First-principles data

Within r2SCAN + T-matrix and Boltzmann transport, Nb on Ge's site in diamond-cubic Ge (space group Fd-3m) (neutral, 1 unpaired electron, Nb relaxed off the site, like an interstitial beside a vacancy, 1e20 defects/cm³) (remark: this method missed its lab check; leaves out scattering by the defect's spin or reorientation; rough, as its electronic state depends on the k-points) is found to have a mean phonon-defect scattering rate (0.5 THz) of 0.098 ns⁻¹, a mean phonon-defect scattering rate (1 THz) of 2.1 ns⁻¹, a mean phonon-defect scattering rate (1.5 THz) of 61 ns⁻¹, a mean phonon-defect scattering rate (2 THz) of 80 ns⁻¹, a mean phonon-defect scattering rate (3 THz) of 140 ns⁻¹ and a mean phonon-defect scattering rate (4 THz) of 160 ns⁻¹.

A Pb substitutional on Zn in ZnO (with 1 × 10²⁰ cm⁻³ of charge-neutral defects) was studied in r2SCAN + T-matrix and Boltzmann transport (remark: this method missed its lab check), where its mean phonon-defect scattering rate (1.5 THz) equals 230 ns⁻¹, its mean phonon-defect scattering rate (2 THz) equals 48 ns⁻¹, its mean phonon-defect scattering rate (3 THz) equals 52 ns⁻¹ and its mean phonon-defect scattering rate (4 THz) equals 50 ns⁻¹.

Interstitial Mn in 3C-SiC (+1 charge state, 1 × 10²⁰ defects per cm³, excluding phonon scattering by free carriers) was studied in PBEsol (partly with r2SCAN force constants) + T-matrix and Boltzmann transport (remark: the same calculation in r2SCAN missed its lab check on dopants that give free carriers; the defect's scattering is probably a little low), where its mean phonon-defect scattering rate (2 THz) equals 0.36 ns⁻¹, its mean phonon-defect scattering rate (3 THz) equals 2.1 ns⁻¹, its mean phonon-defect scattering rate (4 THz) equals 7.5 ns⁻¹, its mean phonon-defect scattering rate (6 THz) equals 39 ns⁻¹, its mean phonon-defect scattering rate (8 THz) equals 110 ns⁻¹ and its mean phonon-defect scattering rate (12 THz) equals 120 ns⁻¹.

Interstitial C in InP (charge state 0, 2 unpaired spins, defect concentration 1e20 cm⁻³) was studied in r2SCAN + T-matrix and Boltzmann transport (remark: this method missed its lab check; leaves out scattering by the defect's spin or reorientation; rough, as an atom is too loosely held to be harmonic), where its mean phonon-defect scattering rate (0.5 THz) equals 0.11 ns⁻¹, its mean phonon-defect scattering rate (1 THz) equals 3.6 ns⁻¹, its mean phonon-defect scattering rate (1.5 THz) equals 59 ns⁻¹, its mean phonon-defect scattering rate (2 THz) equals 46 ns⁻¹ and its mean phonon-defect scattering rate (3 THz) equals 40 ns⁻¹.

A P substitutional on N in β-Si₃N₄ (Wyckoff 6h N site, charge state -2, off-centre P, phonon–carrier scattering neglected, nd = 1×10²⁰ cm⁻³) was studied in PBEsol (partly with r2SCAN force constants) + T-matrix and Boltzmann transport (remark: the same calculation in r2SCAN missed its lab check on dopants that give free carriers; the defect's scattering is probably a little low; this method makes the pure crystal's conductivity far too high), where its mean phonon-defect scattering rate (2 THz) equals 1.2 ns⁻¹, its mean phonon-defect scattering rate (3 THz) equals 13 ns⁻¹, its mean phonon-defect scattering rate (4 THz) equals 75 ns⁻¹, its mean phonon-defect scattering rate (6 THz) equals 210 ns⁻¹, its mean phonon-defect scattering rate (8 THz) equals 220 ns⁻¹ and its mean phonon-defect scattering rate (12 THz) equals 190 ns⁻¹.

Co on Ga's site in ZnInGaO4 (space group R3m) (ordered model, neutral, 2 unpaired electrons, 1e20 defects/cm³) was studied in HSE06 (partly with r2SCAN force constants) + T-matrix and Boltzmann transport (remark: the same calculation in r2SCAN missed its lab check; leaves out scattering by the defect's spin or reorientation; the real, disordered material conducts heat much less well), where its mean phonon-defect scattering rate (1.5 THz) equals 0.11 ns⁻¹ and its mean phonon-defect scattering rate (2 THz) equals 0.28 ns⁻¹.

A Mo substitutional on In in InAs (q = +1, S = 2/2, without phonon–carrier scattering, n_def = 1×10²⁰ cm⁻³) was studied in PBEsol (partly with r2SCAN force constants) + T-matrix and Boltzmann transport (remark: the same calculation in r2SCAN missed its lab check on dopants that give free carriers; the defect's scattering is probably a little low; leaves out scattering by the defect's spin or reorientation; the host's gap nearly or wholly closes in this functional), where its mean phonon-defect scattering rate (0.5 THz) equals 0.075 ns⁻¹, its mean phonon-defect scattering rate (1 THz) equals 4.8 ns⁻¹, its mean phonon-defect scattering rate (1.5 THz) equals 41 ns⁻¹ and its mean phonon-defect scattering rate (2 THz) equals 51 ns⁻¹.

Within HSE06 (partly with r2SCAN force constants) + T-matrix and Boltzmann transport, a Cr substitutional on Al in AlAs (q = -1, S = 4/2, without phonon–carrier scattering, n_def = 1×10²⁰ cm⁻³) (remark: the same calculation in r2SCAN missed its lab check on dopants that give free carriers; the defect's scattering is probably a little low; leaves out scattering by the defect's spin or reorientation; from a small supercell, whose images affect the defect strongly; the force constants are rough) is found to have a mean phonon-defect scattering rate (0.5 THz) of 0.46 ns⁻¹, a mean phonon-defect scattering rate (1 THz) of 24 ns⁻¹, a mean phonon-defect scattering rate (1.5 THz) of 160 ns⁻¹, a mean phonon-defect scattering rate (2 THz) of 120 ns⁻¹, a mean phonon-defect scattering rate (3 THz) of 80 ns⁻¹ and a mean phonon-defect scattering rate (4 THz) of 66 ns⁻¹.

Within HSE06 (partly with r2SCAN force constants) + T-matrix and Boltzmann transport, Sb on Zn's site in zinc-blende ZnSe (space group F-43m) (charge +1, no free-carrier scattering, 1e20 defects/cm³) (remark: the same calculation in r2SCAN missed its lab check on dopants that give free carriers; the defect's scattering is probably a little low; from a small supercell, whose images affect the defect strongly) is found to have a mean phonon-defect scattering rate (0.5 THz) of 1.4 ns⁻¹, a mean phonon-defect scattering rate (1 THz) of 230 ns⁻¹, a mean phonon-defect scattering rate (1.5 THz) of 75 ns⁻¹, a mean phonon-defect scattering rate (2 THz) of 60 ns⁻¹ and a mean phonon-defect scattering rate (3 THz) of 34 ns⁻¹.

H on O's site in α-Al2O3 (space group R-3c) (charge -2, 1 unpaired electron, H relaxed off the site, like an interstitial beside a vacancy, no free-carrier scattering, 1e20 defects/cm³) was studied in r2SCAN + T-matrix and Boltzmann transport (remark: this method missed its lab check on dopants that give free carriers; the defect's scattering is probably a little low; leaves out scattering by the defect's spin or reorientation), where its mean phonon-defect scattering rate (2 THz) equals 4.9 ns⁻¹, its mean phonon-defect scattering rate (3 THz) equals 41 ns⁻¹, its mean phonon-defect scattering rate (4 THz) equals 280 ns⁻¹, its mean phonon-defect scattering rate (6 THz) equals 200 ns⁻¹, its mean phonon-defect scattering rate (8 THz) equals 190 ns⁻¹ and its mean phonon-defect scattering rate (12 THz) equals 210 ns⁻¹.

Within r2SCAN + T-matrix and Boltzmann transport, Y on In's site in wurtzite InN (space group P63mc) (neutral, 1e20 defects/cm³) (remark: this method missed its lab check) is found to have a mean phonon-defect scattering rate (0.5 THz) of 0.019 ns⁻¹, a mean phonon-defect scattering rate (1 THz) of 0.28 ns⁻¹, a mean phonon-defect scattering rate (1.5 THz) of 1.3 ns⁻¹, a mean phonon-defect scattering rate (2 THz) of 3.9 ns⁻¹, a mean phonon-defect scattering rate (3 THz) of 7.7 ns⁻¹ and a mean phonon-defect scattering rate (4 THz) of 13 ns⁻¹.

Interstitial Fe in monoclinic ZrO2 (space group P21/c) (charge +3, 3 unpaired electrons, no free-carrier scattering, 1e20 defects/cm³) was studied in PBEsol (partly with r2SCAN force constants) + T-matrix and Boltzmann transport (remark: the same calculation in r2SCAN missed its lab check on dopants that give free carriers; the defect's scattering is probably a little low; leaves out scattering by the defect's spin or reorientation; the host's anharmonic force constants fit less well than usual), where its mean phonon-defect scattering rate (1.5 THz) equals 5.4 ns⁻¹, its mean phonon-defect scattering rate (2 THz) equals 15 ns⁻¹, its mean phonon-defect scattering rate (3 THz) equals 100 ns⁻¹, its mean phonon-defect scattering rate (4 THz) equals 130 ns⁻¹, its mean phonon-defect scattering rate (6 THz) equals 170 ns⁻¹ and its mean phonon-defect scattering rate (8 THz) equals 180 ns⁻¹.

Within r2SCAN + T-matrix and Boltzmann transport, a La substitutional on Al in AlSb (neutral, off-site La, vacancy–interstitial-like, defect concentration 1×10²⁰ cm⁻³) (remark: this method missed its lab check; rough, as an atom is too loosely held to be harmonic) is found to have a mean phonon-defect scattering rate (0.5 THz) of 0.40 ns⁻¹, a mean phonon-defect scattering rate (1 THz) of 30 ns⁻¹, a mean phonon-defect scattering rate (1.5 THz) of 93 ns⁻¹, a mean phonon-defect scattering rate (2 THz) of 86 ns⁻¹ and a mean phonon-defect scattering rate (3 THz) of 83 ns⁻¹.

A Cu substitutional on Ga in corundum-type Ga₂O₃ (charge state 0, 2 unpaired spins, defect concentration 1e20 cm⁻³) was studied in r2SCAN + T-matrix and Boltzmann transport (remark: this method missed its lab check; leaves out scattering by the defect's spin or reorientation), where its mean phonon-defect scattering rate (1.5 THz) equals 0.093 ns⁻¹, its mean phonon-defect scattering rate (2 THz) equals 0.33 ns⁻¹, its mean phonon-defect scattering rate (3 THz) equals 2.2 ns⁻¹, its mean phonon-defect scattering rate (4 THz) equals 12 ns⁻¹, its mean phonon-defect scattering rate (6 THz) equals 16 ns⁻¹ and its mean phonon-defect scattering rate (8 THz) equals 10 ns⁻¹.

Within HSE06 (partly with r2SCAN force constants) + T-matrix and Boltzmann transport, a H substitutional on N in c-BN (neutral, H relaxed off-center, defect concentration 1 × 10²⁰ cm⁻³) (remark: the same calculation in r2SCAN missed its lab check; from a small supercell, whose images affect the defect strongly; rough, as a distortion around the defect is nearly unstable) is found to have a mean phonon-defect scattering rate (3 THz) of 0.86 ns⁻¹, a mean phonon-defect scattering rate (4 THz) of 3.1 ns⁻¹, a mean phonon-defect scattering rate (6 THz) of 23 ns⁻¹, a mean phonon-defect scattering rate (8 THz) of 140 ns⁻¹, a mean phonon-defect scattering rate (12 THz) of 290 ns⁻¹ and a mean phonon-defect scattering rate (16 THz) of 160 ns⁻¹.

Within HSE06 (partly with r2SCAN force constants) + T-matrix and Boltzmann transport, interstitial Co in cubic BP (q = +1, S = 2/2, without phonon–carrier scattering, n_def = 1×10²⁰ cm⁻³) (remark: the same calculation in r2SCAN missed its lab check on dopants that give free carriers; leaves out scattering by the defect's spin or reorientation; from a small supercell, whose images affect the defect strongly) is found to have a mean phonon-defect scattering rate (1.5 THz) of 0.15 ns⁻¹, a mean phonon-defect scattering rate (2 THz) of 0.51 ns⁻¹, a mean phonon-defect scattering rate (3 THz) of 3.6 ns⁻¹, a mean phonon-defect scattering rate (4 THz) of 21 ns⁻¹, a mean phonon-defect scattering rate (6 THz) of 240 ns⁻¹ and a mean phonon-defect scattering rate (8 THz) of 75 ns⁻¹.